First-principles data

Crystal	Space group	System	Theory	Remark	Result
Rh5Mg2GeB2	P4/mbm, no. 127	crystal structure from r2SCAN	LAK	-	product ρλ of resistivity and mean free path (constant mean free path, along a) 36.2 ×10⁻¹⁶ Ω m²; product ρλ of resistivity and mean free path (constant mean free path, along c) 21.1 ×10⁻¹⁶ Ω m²; product ρλ of resistivity and mean free path (constant mean free path, from the conductivity's mean over directions) 29.2 ×10⁻¹⁶ Ω m²
β-Si3N4(0001) (NH2: 6.0 nm⁻², NH: 6.0 nm⁻²)	-	band of the Si-N stretch of NH2 bonded to Si (mixed with the motion of the slab's own bonds; one mode per cell) at the reacting site after the step N-H* + SiMe2(NMe2)2 → N-SiMe(NMe2)2* + CH4, supercell cross-section 1.5 nm²	r²SCAN+rVV10	the product may have lower forms	mean length of the stretching bonds 1.723 Å; Cartesian force constant between the bond's two atoms (along the bond) 20.4 eV/Å²; share of the named motion in the band 67 %
amorphous GeO2	-	reaction Ge-O + H2 → Ge-H + H-O of one molecule with one Ge-O bond, at one 1.74 Å bond picked as typical, with the attacked Ge bonded to 4 O, and the leaving O to 2 Ge at an angle of 126° to the bond	rev-vdW-DF2 on r²SCAN+rVV10 geometries	the same calculation in r2SCAN+rVV10 missed its lab check on reaction energies; a learned potential made the glass; reducing the cations instead may be far more favourable	reaction energy (from the free gas and the empty glass, negative if favourable) 0.36 eV
the Ti adatom on Al-terminated L10 TiAl(111)	-	ideal cut, lowest-energy termination	DFT (PBEsol)	not checked against measurements; uses lower magnetic states in which it wasn't relaxed; this ideal face wouldn't be stable in equilibrium	effective formation energy (against the bulk, stoichiometric crystal at 300 °C) -0.03 eV
Ag	Fm-3m, no. 225	freestanding 4.03-nm-thick (111)-oriented thin film, 17 ML, T = 300 K, I ∥ [10-1]	PBEsol on rescaled r²SCAN geometries	not checked against measurements	ballistic conductance per width 46.8 G₀/nm; ballistic conductance per cross-sectional area 0.911 ×10¹⁵ S/m²; ratio to the bulk's ballistic conductance per area 0.985; ratio to the bulk's conductivity (at the same constant relaxation time) 0.934
Si(100)-(2×1), with one Cl on each dimer atom	-	etch step (*Si)2(*SiCl)Si• + CH3F(g) → (*Si)2(*SiCl)SiF + CH3(g) (the dangling bond taking F from CH3F), 1.18 nm² cell	HSE06-D3(BJ)//r²SCAN+rVV10	its electronic state is in doubt; its k-points omit Γ, so the gap may be too wide	calculated gap of the thin slab with its surface states (at the transition state) 0.22 eV
non-crystalline In–Ga–Zn oxide with [In]:[Ga]:[Zn] = 2:1:1	-	Ga atom (bonded to 4 O; 3.86 Å from the defect) at interstitial H (charge -1; as a hydroxyl; nearest metals Ga at 2.4 Å, Zn at 2.6 Å, Ga at 2.6 Å, Ga at 2.6 Å and In at 2.9 Å)	HSE06 on r²SCAN geometries	such values missed their lab check; a learned potential made the glass; the structure isn't a minimum in HSE06; metals trap two of the electrons, and in HSE06 such forms are almost never as stable as charge +1; includes a lasting rearrangement of the glass; the sign means little, as η is near 1	quadrupole coupling C_Q of ⁷¹Ga 21.2 MHz
amorphous In-Ga-Zn oxide (In:Ga:Zn = 1:3:6)	-	Zn atom (neighbours O at 1.97, 2.03, 2.07, 2.13 and 2.14 Å; nearest metal Ga at 2.79 Å; 3.32 Å from the defect) at interstitial H (charge 0; as H on metal; nearest metals Zn at 1.8 Å, Zn at 2.4 Å, Ga at 2.7 Å, Ga at 2.8 Å and In at 3.3 Å)	HSE06 on r²SCAN geometries	a learned potential made the glass; the structure isn't a minimum in HSE06; this form is never the stable one in HSE06	net s spin on the atom (in its PAW sphere) -0.001 electrons; net p spin on the atom (in its PAW sphere) 0.000 electrons; net d spin on the atom (in its PAW sphere) 0.000 electrons
amorphous In-Zn mixed oxide with a molar In-to-Zn ratio of 5:1	-	O atom (bonded to 3 In; to 4 In without the defect; 3.23 Å from the defect) at interstitial H (charge +1; as a hydroxyl; nearest metals Zn at 2.2 Å, In at 2.5 Å, In at 2.5 Å, Zn at 2.7 Å and In at 2.8 Å)	r2SCAN meta-GGA	not checked against measurements; a learned potential made the glass; without the cell's charged background, about 0.2 eV higher per unit of positive charge; with the core hole its sign may differ	initial-state O 1s binding-energy shift (relative to its element's mean in the defect-free film) 0.19 eV; initial-state O 1s binding-energy shift (relative to the same atom without the defect) -0.24 eV
transition state in the aqueous oxidation of the Si-Si bond of SiH(SiH3)2-SiH3 (a cluster model of silicon) by peracetic acid	-	3 further explicit waters, etchant at 1 mol/L, one-step oxidation; at this point: 2 Si-O bonds form, Si-Si breaks, O-O breaks and 2 H transfers	B3LYP-D4/C-PCM	-	Si-Si distance (bond to the leaving group) 2.437 Å; magnitude of the imaginary frequency 488 cm-1; Si-O distance (forming bond) 2.628 Å; angle between the forming bond and the bond to the leaving group 42 degrees
AlMe2(OiPr) adsorbed on bare Ir(111)	-	molecular adsorbate, areal density 0.98 nm⁻²	r²SCAN+rVV10	partly dissociated, with a bond stretched by over 18%	net Bader charge on the adsorbate 0.65 e; work function change on adsorption -1.07 eV
SiMe3(NHSiMe3) adsorbed on bare RuAl(110)	-	coverage 1.00 per nm², reacted: split into Si2C5H16N (on Ru) and CH3 (on Ru), 1 Si-C bond opened	rev-vdW-DF2	the same calculation in r2SCAN+rVV10 missed its lab check; other products may be lower	reactive adsorption energy from the gas (negative if exothermic) -1.82 eV
SiO2 on the polar planes of GaN	-	Si atom (bonded to 4 O at 1.61 to 1.63 Å; 5.1 Å into the amorphous SiO2 from the interface at the N face (000-1) of GaN) in a stack	PBEsol ΔSCF on HSE06 geometries	atoms' shifts narrowly missed their lab check; one small model of the interface; the frozen core made Si's shifts 12% too large in test molecules	core-level Si 2p binding-energy shift (relative to the mean line inside the amorphous SiO2) -0.14 eV; initial-state part of the Si 2p shift (relative to the mean line inside the amorphous SiO2) -0.13 eV; final-state (screening) part of the Si 2p shift (relative to the mean line inside the amorphous SiO2) -0.01 eV
O at an interstitial site in amorphous In-Ga-Zn oxide (In:Ga:Zn = 1:2:1 at. ratio)	-	charge 0, as a peroxide ion, with O bonded to Zn at 2.04 Å, Zn at 2.04 Å, Zn at 2.05 Å, and O bonded to Ga at 2.01 Å, In at 2.20 Å	r2SCAN meta-GGA	a learned potential made the glass	O-O bond length 1.472 Å; highest harmonic wavenumber of the defect's atoms, with the host held 898 cm-1; mean Bader charge of that O -0.70 e
pristine Ru(0001)	-	reaction Ru(dmbd)(CO)3 → Ru(dmbd)(CO)2* + CO* (Ru(dmbd)(CO)3 = tricarbonyl(2,3-dimethylbutadiene)ruthenium) at a full inhibitor layer of aniline (bound by aniline → C6H6N* + ½ H2; 1.9 per nm²), simulation cell cross-section 1.57 nm²	r²SCAN+rVV10	not checked against measurements; the top may be a constrained point on the way into the layer	transition-state energy (relative to the separated reactants) -0.55 eV
monoclinic HfO2	-	Ni_i center, q = 0	r2SCAN meta-GGA	such values missed their lab check	initial-state O 1s binding-energy shift from the perfect crystal (one atom 1.9 Å from the defect's centre, the lower in value of 2 sorts there) 0.70 eV; initial-state O 1s binding-energy shift from the perfect crystal (one atom 1.9 Å from the defect's centre, the higher in value of 2 sorts there) 0.85 eV; initial-state O 1s binding-energy shift from the perfect crystal (one atom 2.0 Å from the defect's centre) 0.52 eV; initial-state O 1s binding-energy shift from the perfect crystal (one atom 2.3 Å from the defect's centre) 0.15 eV; initial-state O 1s binding-energy shift from the perfect crystal (one atom 2.8 Å from the defect's centre, the lower in value of 2 sorts there) -0.20 eV; initial-state O 1s binding-energy shift from the perfect crystal (mean over 2 atoms 2.8 Å from the defect's centre, the higher in value of 2 sorts there) 0.04 eV